Calculated properties

With r2SCAN with spin-orbit coupling, we obtain for tetragonal ZrTe in I41md a r2SCAN momentum separation of the Weyl points (WPs) lying closest to EF of 0.00 Å⁻¹.